Computed values

Formula, Case, Functional, Remark, Result
CH3CH2O* → CH3CHO* + H* on Ru(0001), -, r2SCAN+rVV10//rev-vdW-DF2, not checked against measurements, "energy change of the surface reaction, each species adsorbed on its own -0.02 eV"
amorphous SiO2 with 4.1 OH/nm², "reaction [C5H9O2]* + HfCl4 → Cl* + [C5H9O2]HfCl3 at a full inhibitor layer of pivalic acid (bound by tBuCOOH + OH* → C5H9O2* + H2O; 2.8 per nm²), 1.45 nm² supercell", optB88-vdW//r2SCAN+rVV10, not checked against measurements; one patch of a glass that a learned potential made; the slab has a lower form, reaction energy from the separated reactants to the adsorbed products -0.86 eV; ΔE_rxn (separated reactants → separated products) 0.41 eV
the reaction Mo(acac)* → Mo* + acac* on Mo(111), acac: acetylacetonate, r2SCAN+rVV10//rev-vdW-DF2, this method puts whole depositions too far uphill, "energy change of the surface reaction, each species adsorbed on its own -0.05 eV"
CH3C(CH)(CH3)NH2* → CH3C(C)(CH3)NH2* + H* on Ir(111), -, RPBE//rev-vdW-DF2, not checked against measurements, "energy change of the surface reaction, each species adsorbed on its own -0.10 eV"
amorphous HfO2 with 6.7 OH per nm², "reaction [C2H5S]* + Hf(NMe2)4 → NMe2* + [C2H5S]Hf(NMe2)3 (Hf(NMe2)4 = tetrakis(dimethylamido)hafnium) at a full inhibitor layer of ethanethiol (bound by EtSH + OH* → C2H5S* + H2O; 3.3 per nm²), 1.19 nm² cell", ωB97M-V//r2SCAN+rVV10, not checked against measurements; in the adsorbed product the ligand only bridges to the surface; one patch of a glass that a learned potential made, reaction energy from the separated reactants to the adsorbed products -0.90 eV
otherwise H-terminated Si(110), "reaction I* + H* → HI(g) (recombinative desorption) at two bonded surface atoms (Si-I and Si-H), 1.25 nm² surface cell", HSE06-D3(BJ)//r2SCAN+rVV10, not checked against measurements; other bonds change too, "ΔE_rxn (separated products) 3.29 eV; reaction energy to the adsorbed products, before desorption 2.74 eV; desorption energy of the gas-phase product 0.55 eV"
"H-precovered Si0.5Ge0.5(001)-(2×1), reaction site excepted", "reaction Cl* + H* → HCl(g) (recombinative desorption) at neighbouring atoms of two dimers in one row (Si-Cl and Si-H), 2.46 nm² surface cell", HSE06-D3(BJ)//r2SCAN+rVV10, not checked against measurements; one random arrangement of the alloy, "ΔE_rxn (separated products) 3.19 eV; reaction energy to the adsorbed products, before desorption 2.88 eV; desorption energy of the gas-phase product 0.31 eV"